{"compound": "Ga₅NiPdSr", "space_group": "Imm2", "system": "(010) facet, 14.2 Å slab", "method": "HSE12s", "WF [eV]": 3.9}
{"compound": "Y₂La₄SbP₃", "space_group": "Amm2", "method": "PET-OMAD-S (machine-learned potential)", "average volume per atom [Å³ per atom]": 26}
{"compound": "NiMg₇O₈", "space_group": "P4/mmm", "system": "neutral O vacancy (site 3 of 4), 32-atom supercell, referenced to the pure elements", "method": "HSE06", "remark": "doubtful: it includes the strain energy of another functional's geometry", "E_form [eV]": 7.1}
{"compound": "cubic barium zirconium oxide", "system": "P replacing O, dopant: P, 4.17%", "method": "LDA", "net spin magnetic moment per cell [μ_B]": 1, "highest spin moment of any atom [μ_B]": 0.521}
{"compound": "Sc₅MgSe₆", "space_group": "C2/m", "system": "(010) facet, 17.2 Å slab", "method": "HSE06", "remark": "doubtful: it includes the strain energy of another functional's geometry", "E_surf [J/m^2]": 0.8}
{"compound": "Zn₄HgS₂Te₃", "space_group": "Cm", "method": "Stillinger-Weber (force field)", "wavenumber of the lowest-lying optical phonon at the Brillouin zone centre (negative if imaginary) [cm^-1]": 53.91}
{"compound": "Be₂AsN₃", "space_group": "Cmc2₁", "method": "PET-OMat-S (machine-learned potential)", "Hill-averaged shear modulus G_H [GPa]": 150.2, "modulus of elasticity (Hill average) [GPa]": 354.9, "Poisson's ratio (Hill)": 0.182, "longitudinal wave speed c_L in a polycrystal [km s⁻¹]": 9.543, "aggregate shear-wave velocity V_S [km s⁻¹]": 5.952, "Debye temperature derived from elastic moduli [K]": 945.3}
{"compound": "In8TeS3Se4", "space_group": "Pm", "system": "neutral S-on-Se antisite (site 4 of 4), 32-atom cell", "method": "HSE06+D3(BJ)", "calculated widest gap in the density of states around E_F [eV]": 1.330, "calculated energy of the lowest unoccupied state relative to the highest occupied state [eV]": 1.330}
{"compound": "ZnNiBaAs₂", "space_group": "I4̄m2", "system": "(100) facet, 4.1 Å slab", "method": "r2SCAN", "D(E) averaged from about 0.2 eV below to about 0.2 eV above E_F [states/eV per atom]": 0.771}
{"compound": "Ru₂CaBa₃O₉", "space_group": "P3̄m1", "system": "Hf replacing Ba (site 1 of 2), 1 in every 6 substituted", "method": "r2SCAN", "average distance from the dopant site to its 12 nearest neighbors [Å]": 2.674, "relative change in mean atomic volume [%]": -1.972}
{"compound": "Ga₄YSr", "space_group": "I4̄m2", "system": "(100) facet, 6.3 Å slab", "method": "PBEsol", "WF [eV]": 3.6}
{"compound": "CuIr₂Sr₂Si₃", "space_group": "Amm2", "system": "(010) facet, 10.5 Å slab", "method": "HSE06", "WF [eV]": 3.6}